First-principles data

Calculations on the gas-phase reaction PdCl2(cod) → PdCl2 + cod (cod: 1,5-cyclooctadiene) with a collision-limit estimate on ωB97M(2)//PBE0-D3(BJ) (remark: not checked against measurements; spin-orbit coupling is treated only roughly) yield an upper-bound log10 k(p→∞) at 200 °C, with k in s⁻¹ of -13.9, an upper-bound log10 k(p→∞) at 300 °C, with k in s⁻¹ of -8.1 and an upper-bound log10 k(p→∞) at 400 °C, with k in s⁻¹ of -4.0.
Calculations on the gas-phase reaction Cr(C2H4)(CO)5 → Cr(C2H4)(CO)4 + CO with a collision-limit estimate on ωB97M(2)//PBE0-D3(BJ) (remark: not checked against measurements) yield an upper-bound log10 k(p→∞) at 200 °C, with k in s⁻¹ of 1.4, an upper-bound log10 k(p→∞) at 300 °C, with k in s⁻¹ of 4.4 and an upper-bound log10 k(p→∞) at 400 °C, with k in s⁻¹ of 6.4.
Calculations on the gas-phase reaction Mo(C6H6)(CO)3 → Mo(C6H6)(CO)2 + CO with a collision-limit estimate on ωB97M(2)//PBE0-D3(BJ) (remark: not checked against measurements) yield an upper-bound log10 k(p→∞) at 200 °C, with k in s⁻¹ of -5.4, an upper-bound log10 k(p→∞) at 300 °C, with k in s⁻¹ of -1.3 and an upper-bound log10 k(p→∞) at 400 °C, with k in s⁻¹ of 1.6.
With a collision-limit estimate on r²SCAN-D4//PBE0-D3(BJ), we obtain for the gas-phase reaction Hf(MeCp)(NEtMe)3 → Hf(MeCp)(NEtMe)2 + NEtMe (remark: not checked against measurements) an upper-bound log10 k(p→∞) at 200 °C, with k in s⁻¹ of -17.3, an upper-bound log10 k(p→∞) at 300 °C, with k in s⁻¹ of -10.7 and an upper-bound log10 k(p→∞) at 400 °C, with k in s⁻¹ of -6.0.
Calculations on the gas-phase reaction TaF4(OH) → TaF3(OH) + F with a collision-limit estimate on CCSD(T)//PBE0-D3(BJ) (remark: not checked against measurements) yield an upper-bound log10 k(p→∞) at 200 °C, with k in s⁻¹ of -47.1, an upper-bound log10 k(p→∞) at 300 °C, with k in s⁻¹ of -35.8 and an upper-bound log10 k(p→∞) at 400 °C, with k in s⁻¹ of -27.9.
Calculations on the gas-phase reaction TeH(NMe2) → TeH + NMe2 with a collision-limit estimate on ωB97M(2)//PBE0-D3(BJ) (remark: not checked against measurements; spin-orbit coupling is treated only roughly) yield an upper-bound log10 k(p→∞) at 200 °C, with k in s⁻¹ of -1.2, an upper-bound log10 k(p→∞) at 300 °C, with k in s⁻¹ of 2.1 and an upper-bound log10 k(p→∞) at 400 °C, with k in s⁻¹ of 4.4.
With a collision-limit estimate on PBE0-D3(BJ), we obtain for the gas-phase reaction YCl2(OH) → YCl2 + OH (remark: not checked against measurements) an upper-bound log10 k(p→∞) at 200 °C, with k in s⁻¹ of -40.4, an upper-bound log10 k(p→∞) at 300 °C, with k in s⁻¹ of -30.3 and an upper-bound log10 k(p→∞) at 400 °C, with k in s⁻¹ of -23.2.
Calculations on the gas-phase reaction Bi(SiMe3)Cl2 → BiCl2 + SiMe3 with a collision-limit estimate on ωB97M-V//PBE0-D3(BJ) (remark: not checked against measurements) yield an upper-bound log10 k(p→∞) at 200 °C, with k in s⁻¹ of -6.3, an upper-bound log10 k(p→∞) at 300 °C, with k in s⁻¹ of -1.9 and an upper-bound log10 k(p→∞) at 400 °C, with k in s⁻¹ of 1.2.
Calculations on the gas-phase reaction GeH(NMe2)3 → Ge(NMe2)3 + H with a collision-limit estimate on CCSD(T)//PBE0-D3(BJ) (remark: not checked against measurements) yield an upper-bound log10 k(p→∞) at 200 °C, with k in s⁻¹ of -20.9, an upper-bound log10 k(p→∞) at 300 °C, with k in s⁻¹ of -14.3 and an upper-bound log10 k(p→∞) at 400 °C, with k in s⁻¹ of -9.7.
With a collision-limit estimate on PBE0-D3(BJ), we obtain for the gas-phase reaction Co(MeCp)(chd) → Co(MeCp) + chd (chd: 1,3-cyclohexadiene) (remark: not checked against measurements) an upper-bound log10 k(p→∞) at 200 °C, with k in s⁻¹ of -5.9, an upper-bound log10 k(p→∞) at 300 °C, with k in s⁻¹ of -1.3 and an upper-bound log10 k(p→∞) at 400 °C, with k in s⁻¹ of 2.0.
With a collision-limit estimate on ωB97M-V//PBE0-D3(BJ), we obtain for the gas-phase reaction TiCl4(NMe3) → TiCl4 + NMe3 (remark: not checked against measurements; at the collision or kT/h limit) an upper-bound log10 k(p→∞) at 400 °C, with k in s⁻¹ of 13.1.
Calculations on the gas-phase reaction VCl3(NMe2) → VCl3 + NMe2 with a collision-limit estimate on ωB97M-V//PBE0-D3(BJ) (remark: not checked against measurements; unsure, as CCSD(T) disagrees) yield an upper-bound log10 k(p→∞) at 200 °C, with k in s⁻¹ of -7.8, an upper-bound log10 k(p→∞) at 300 °C, with k in s⁻¹ of -3.1 and an upper-bound log10 k(p→∞) at 400 °C, with k in s⁻¹ of 0.2.
With a collision-limit estimate on PBE0-D3(BJ), we obtain for the gas-phase reaction InCl2(NEt2) → InCl(NEt2) + Cl (remark: not checked against measurements) an upper-bound log10 k(p→∞) at 200 °C, with k in s⁻¹ of -21.6, an upper-bound log10 k(p→∞) at 300 °C, with k in s⁻¹ of -14.9 and an upper-bound log10 k(p→∞) at 400 °C, with k in s⁻¹ of -10.1.
With a collision-limit estimate on r²SCAN-D4//PBE0-D3(BJ), we obtain for the gas-phase reaction MoO2(tBu-amd)2 → MoO2(tBu-amd) + tBu-amd (tBu-amd: N,N'-di-tert-butylacetamidinato) (remark: not checked against measurements) an upper-bound log10 k(p→∞) at 200 °C, with k in s⁻¹ of -3.8, an upper-bound log10 k(p→∞) at 300 °C, with k in s⁻¹ of 0.8 and an upper-bound log10 k(p→∞) at 400 °C, with k in s⁻¹ of 4.1.
With a collision-limit estimate on PBE0-D3(BJ), we obtain for the gas-phase reaction W(C2H4)(CO)5 → W(C2H4)(CO)4 + CO (remark: not checked against measurements) an upper-bound log10 k(p→∞) at 200 °C, with k in s⁻¹ of 0.2, an upper-bound log10 k(p→∞) at 300 °C, with k in s⁻¹ of 3.3 and an upper-bound log10 k(p→∞) at 400 °C, with k in s⁻¹ of 5.5.
Calculations on the gas-phase reaction AlFCl2 → AlCl2 + F with a collision-limit estimate on r²SCAN-D4//PBE0-D3(BJ) (remark: not checked against measurements) yield an upper-bound log10 k(p→∞) at 200 °C, with k in s⁻¹ of -51.9, an upper-bound log10 k(p→∞) at 300 °C, with k in s⁻¹ of -39.9 and an upper-bound log10 k(p→∞) at 400 °C, with k in s⁻¹ of -31.5.
With a collision-limit estimate on ωB97M(2)//PBE0-D3(BJ), we obtain for the gas-phase reaction InCl2(NEtMe) → InCl2 + NEtMe (remark: not checked against measurements) an upper-bound log10 k(p→∞) at 200 °C, with k in s⁻¹ of -7.0, an upper-bound log10 k(p→∞) at 300 °C, with k in s⁻¹ of -2.3 and an upper-bound log10 k(p→∞) at 400 °C, with k in s⁻¹ of 0.9.
Calculations on the gas-phase reaction Ru(CO)4(thf) → Ru(CO)4 + THF (thf: tetrahydrofuran) with a collision-limit estimate on PBE0-D3(BJ) (remark: not checked against measurements) yield an upper-bound log10 k(p→∞) at 200 °C, with k in s⁻¹ of 12.0.
Calculations on the gas-phase reaction PbMe → Pb + Me with a collision-limit estimate on ωB97M(2)//PBE0-D3(BJ) (remark: not checked against measurements; spin-orbit coupling is treated only roughly) yield an upper-bound log10 k(p→∞) at 200 °C, with k in s⁻¹ of -0.9, an upper-bound log10 k(p→∞) at 300 °C, with k in s⁻¹ of 1.9 and an upper-bound log10 k(p→∞) at 400 °C, with k in s⁻¹ of 3.8.
Calculations on the gas-phase reaction Co(CO)2(NO)(CNMe) → Co(CO)2(NO) + CNMe (CNMe: methyl isocyanide) with a collision-limit estimate on ωB97M(2)//PBE0-D3(BJ) (remark: not checked against measurements; the functionals disagree widely; far from the other functionals) yield an upper-bound log10 k(p→∞) at 200 °C, with k in s⁻¹ of -11.0, an upper-bound log10 k(p→∞) at 300 °C, with k in s⁻¹ of -5.9 and an upper-bound log10 k(p→∞) at 400 °C, with k in s⁻¹ of -2.3.
Calculations on the gas-phase reaction RuO3 → RuO2 + O with a collision-limit estimate on ωB97M-V//PBE0-D3(BJ) (remark: not checked against measurements; unsure, as CCSD(T) disagrees) yield an upper-bound log10 k(p→∞) at 200 °C, with k in s⁻¹ of -24.2, an upper-bound log10 k(p→∞) at 300 °C, with k in s⁻¹ of -17.0 and an upper-bound log10 k(p→∞) at 400 °C, with k in s⁻¹ of -11.9.
Calculations on the gas-phase reaction AlH3(OMe2) → AlH3 + Me2O with a collision-limit estimate on r²SCAN-D4//PBE0-D3(BJ) (remark: not checked against measurements) yield an upper-bound log10 k(p→∞) at 200 °C, with k in s⁻¹ of 5.8, an upper-bound log10 k(p→∞) at 300 °C, with k in s⁻¹ of 7.7 and an upper-bound log10 k(p→∞) at 400 °C, with k in s⁻¹ of 9.0.
Calculations on the gas-phase reaction TiCp2(OtBu)2 → TiCp2(OtBu) + OtBu with a collision-limit estimate on r²SCAN-D4//PBE0-D3(BJ) (remark: not checked against measurements) yield an upper-bound log10 k(p→∞) at 200 °C, with k in s⁻¹ of -9.5, an upper-bound log10 k(p→∞) at 300 °C, with k in s⁻¹ of -4.3 and an upper-bound log10 k(p→∞) at 400 °C, with k in s⁻¹ of -0.6.
With a collision-limit estimate on PBE0-D3(BJ), we obtain for the gas-phase reaction LaCp2(OSiMe3) → LaCp2 + OSiMe3 (remark: not checked against measurements) an upper-bound log10 k(p→∞) at 200 °C, with k in s⁻¹ of -39.9, an upper-bound log10 k(p→∞) at 300 °C, with k in s⁻¹ of -29.8 and an upper-bound log10 k(p→∞) at 400 °C, with k in s⁻¹ of -22.6.